Simulation summary

K3PdAu5 (P-3m1) by r²SCAN => density 10.12 g/cm^3, energy above the lowest-energy combination of other phases -3 meV atom⁻¹, cohesive energy 2.98 eV/atom, electronic DOS g(EF) 0.23 per eV per atom